Crystal	System	Theory	Remark	Initial-state average ICOHP of the back bonds to Hf left unbroken, for surface O that gains 1 added H neighbours [eV]	Mean ICOHP per intact O–Hf back bond in the modified surface, surface O carrying 1 added H [eV]
amorphous HfO2 with 6.7 OH per nm², after adsorbing 1.7 HCl per nm²	1.20 nm² cell	r2SCAN+rVV10	a rebuilt layer, which a real surface needn't reach; from a provisional projection; one patch of a glass that a learned potential made	-4.53	-3.14